{"compound": "Rb2TiCl4Br2", "space_group": "I4/mmm", "method": "DFT (PBEsol)", "volume [Å³/atom]": 28.6}
{"compound": "tetragonal PtRh", "space_group": "P4/nmm", "method": "r2SCAN meta-GGA", "volume [Å³/atom]": 14.5}
{"compound": "rhombohedral InLiSe₂", "space_group": "R3̄m", "method": "DFT (PBEsol)", "volume [Å³/atom]": 21.1}
{"compound": "Sc6Ru3Ir2", "space_group": "Immm", "method": "r2SCAN meta-GGA", "volume [Å³/atom]": 17.7}
{"compound": "cubic WCaRa₂O₆", "space_group": "Fm3̄m", "method": "PET-MAD-S 1.6 (machine-learned potential)", "volume [Å³/atom]": 15.7}
{"compound": "orthorhombic RuZrGe", "space_group": "Pnma", "method": "DFT (PBEsol)", "volume [Å³/atom]": 16.5}
{"compound": "orthorhombic CdAg₂GeSe₂Te₂", "space_group": "Fmm2", "method": "DFT (PBEsol)", "volume [Å³/atom]": 28.4}
{"compound": "tetragonal GeSi₂", "space_group": "I4₁/amd", "method": "r2SCAN meta-GGA", "volume [Å³/atom]": 20.9}
{"compound": "orthorhombic Ti₅Te", "space_group": "Cmmm", "method": "r2SCAN+SOC", "volume [Å³/atom]": 17.7}
{"compound": "tetragonal Ag₂SrTe₂", "space_group": "I4/mmm", "method": "DFT (PBEsol)", "remark": "doubtful: it relaxed to a cell whose proportions differ from the given one's by over 8%", "volume [Å³/atom]": 26.5}
{"compound": "tetragonal LaBaF₅", "space_group": "P4/mmm", "method": "HSE06 hybrid DFT", "volume [Å³/atom]": 15.7}
{"compound": "orthorhombic ordered Hf₀.₅Ti₁.₅Pt₃Ni₃", "space_group": "Fmm2", "method": "r2SCAN meta-GGA", "volume [Å³/atom]": 13.6}